r2SCAN predicts that a Zn atom (with a share of the trapped electrons; neighbours O at 1.92 and 1.98 Å; nearest metal Zn at 2.49 Å; 3.0 Å from the defect) at interstitial H (charge -1; as a hydroxyl; nearest metals Zn at 2.4 Å, Zn at 2.4 Å, Zn at 2.4 Å, Zn at 2.6 Å and Zn at 2.7 Å) in indium zinc oxide (amorphous, 1 In per 5 Zn) (remark: such values missed their lab check; a learned potential made the glass; metals trap two of the electrons, and in HSE06 such forms are almost never as stable as charge +1; includes a lasting rearrangement of the glass) has a ⁶⁷Zn NQCC (C_Q) of 44.4 MHz and a quadrupolar asymmetry parameter ηQ of 0.63.
harmonic transition-state theory on RPBE//rev-vdW-DF2 predicts that RhCl_ads → Rh_ads + Cl_ads on the (100) surface of rhodium has a log10 of the forward rate coefficient in s⁻¹ at 200 °C of 8.0, a log10 of the forward rate coefficient in s⁻¹ at 300 °C of 8.7, a log10 of the forward rate coefficient in s⁻¹ at 400 °C of 9.3 and a log10 kb (s⁻¹ per site, unit coverages) at 300 °C of 10.1.